## Nb2IrCo3 (P63/mmc), neutral Nb vacancy, 36-atom cell, from the pure elements
DFT (PBEsol) results
E_f: 3.0 eV

## SrZnBiH (P3m1), point defect V_Sr[0], 36-atom supercell, elemental reference states
PET-OMat-S (machine-learned potential) results
E_f: 3.4 eV

## CoTeBr (Pmmn), neutral Br-on-Te antisite, 24-atom cell, from the pure elements
rVV10 results
E_f: -0.2 eV

## ZrOsAs (P31m), point defect V_As[0] (next to 3 Os and 6 Zr), 27-atom supercell, elemental reference states
PET-OMAD-S (machine-learned potential) results
E_f: 3.6 eV

## PdNiCuIn₂ (P3m1), point defect Pdᵢ[0], 30-atom supercell, elemental reference states
PET-OMat-S (machine-learned potential) results
E_f: -1.5 eV

## CsNaTlBi (R3m), point defect Naᵢ[0], 32-atom supercell, elemental reference states
HSE06 hybrid DFT results
remark: doubtful: it includes the strain energy of another functional's geometry
E_f: 0.5 eV

## BaNbP₂O₈ (C2/m), point defect V_O[0] (site 1 of 3), 36-atom supercell, elemental reference states
DFT (PBEsol) results
E_f: 4.2 eV

## Ag₆InAl (R-3), point defect Inᵢ[0], 32-atom supercell, elemental reference states
HSE06 hybrid DFT results
remark: doubtful: it includes the strain energy of another functional's geometry
E_f: 0.2 eV

## LaPdIn (P31m), neutral Pd-on-La antisite, 27-atom cell, from the pure elements
HSE06 hybrid DFT results
remark: doubtful: it includes the strain energy of another functional's geometry
E_f: 1.9 eV

## Mg7Zn (P-6m2), neutral Zn-on-Mg antisite (site 1 of 3), 48-atom cell, Zn-rich
HSE06 hybrid DFT results
remark: doubtful: it includes the strain energy of another functional's geometry
E_f: 0.0 eV

## In₄Ga₄P₃As₅ (P3m1), point defect Gaᵢ[0], 48-atom supercell, elemental reference states
HSE06 hybrid DFT results
E_f: 2.3 eV

## Mo₂CoAl₉ (P1), point defect Co_Al[0] (site 1 of 5), 36-atom supercell, elemental reference states
PET-OMat-S (machine-learned potential) results
E_f: 0.0 eV

## Hf6NbC7 (R-3m), neutral O interstitial, 42-atom cell, from the pure elements
MACE-MPA-0 (machine-learned potential) results
E_f: 0.4 eV

## Zr₂S₃ (P-31c), point defect V_Zr[0] (site 3 of 3), 40-atom host supercell, Zr-rich regime
MS0 results
remark: doubtful: it includes the strain energy of another functional's geometry
E_f: 2.7 eV

## K₂SiAs₂ (Ibam), point defect V_Si[0], 30-atom supercell, elemental reference states
DFT (PBEsol) results
E_f: 2.8 eV

## ZrTiFe₂Ir₂Al₂ (P-4m2), point defect V_Ir[0], 32-atom supercell, elemental reference states
MS1 results
remark: doubtful: it includes the strain energy of another functional's geometry
E_f: 4.2 eV

## Ag2MnAlS4 (I-4), neutral Ag vacancy (site 2 of 2), 32-atom cell, from the pure elements
HSE06 hybrid DFT results
remark: doubtful: it includes the strain energy of another functional's geometry
E_f: 1.8 eV

## La8RuIrPt2 (P2/m), neutral Ru interstitial, 24-atom cell, from the pure elements
r2SCAN meta-GGA results
E_f: -0.4 eV

## Hf₃RhCoCuAl₃ (P-6), point defect Co_Al[0], 27-atom supercell, elemental reference states
PET-OMat-S (machine-learned potential) results
E_f: 0.9 eV

## V₂Al₃ (C2/m), point defect Al_V[0], 30-atom host supercell, V-rich regime
PET-OMat-S (machine-learned potential) results
E_f: 1.0 eV

## Cs4Ag2PBi (Amm2), neutral Bi interstitial, 32-atom cell, from the pure elements
HSE06 hybrid DFT results
remark: doubtful: it includes the strain energy of another functional's geometry
E_f: 1.4 eV

## Zn₄SSe₃ (P3m1), point defect V_Se[0] (site 2 of 3), 32-atom supercell, elemental reference states
r2SCAN meta-GGA results
E_f: 3.9 eV

## V₂Pd (Fd-3m), neutral vanadium-on-Pd antisite defect, 24-atom host supercell, V-rich regime
r2SCAN meta-GGA results
E_f: 0.4 eV

## Ti₄SbN₂S (P-6m2), point defect V_N[0], 32-atom supercell, elemental reference states
r2SCAN meta-GGA results
E_f: 4.3 eV

## ZrTi₂TaGe₂ (P4mm), point defect V_Ti[0], 24-atom supercell, elemental reference states
vdW-DF-C09 results
remark: doubtful: it includes the strain energy of another functional's geometry
E_f: 2.1 eV

## ZrGaAl₂ (I4/mmm), point defect V_Al[0], 36-atom supercell, elemental reference states
DFT (PBEsol) results
E_f: 2.7 eV

## Au4GeSb3 (Pm-3m), neutral Au vacancy (next to 6 Sb), 32-atom cell, from the pure elements
DFT (PBEsol) results
remark: doubtful
E_f: 0.5 eV

## HfNi₂As₂ (P-3m1), point defect Hf_Ni[0], 30-atom supercell, elemental reference states
AM05 results
remark: doubtful: it includes the strain energy of another functional's geometry
E_f: -0.1 eV

## Ca₂AuCu (P4/mmm), point defect V_Ca[0], 32-atom supercell, elemental reference states
BEEF-vdW results
remark: doubtful: it includes the strain energy of another functional's geometry
E_f: 1.5 eV

## LiZn₂AlO₄ (I-42m), point defect Li_Al[0], 40-atom supercell, elemental reference states
HSE06 hybrid DFT results
remark: doubtful: it includes the strain energy of another functional's geometry
E_f: 9.1 eV

## Ti4TaRu3Cu2 (Cm), neutral Ti-on-Ru antisite (next to 3 Ta and 5 Ti), 30-atom cell, from the pure elements
HSE06 hybrid DFT results
remark: doubtful: it includes the strain energy of another functional's geometry
E_f: 2.6 eV

## LaScSn₆ (P4/mmm), point defect Sc_Sn[0] (next to 4 Sc and 8 Sn), 32-atom supercell, elemental reference states
PET-MAD-S 1.6 (machine-learned potential) results
E_f: -1.7 eV